Simulation summary

Calculations on CaLaAl (space group P63/mmc) with r2SCAN meta-GGA yield an average volume per atom of 30.2 Å³ per atom.
Calculations on Pt5InSb (space group P4/mmm, #123) with r2SCAN meta-GGA yield an average volume per atom of 17.5 Å³ per atom.
Calculations on Sr2MgPt3As4 (space group P-4m2, #115) with r2SCAN meta-GGA yield an average volume per atom of 20.5 Å³ per atom.
Calculations on CrPd9Bi2 (space group P4/mmm, #123) with r2SCAN meta-GGA yield an average volume per atom of 16.4 Å³ per atom.